compound & system & method & result \\
\hline
magnesium titanate & thin film exposing the (0001) face, ca. 9 Å thick, outermost titanium exchanged for germanium & LAK & ionization energy 7.6 eV \\
GaS & sheet & HSE06 & computed widest gap near the Fermi level 3.588 eV; computed gap between filled and empty levels 3.588 eV \\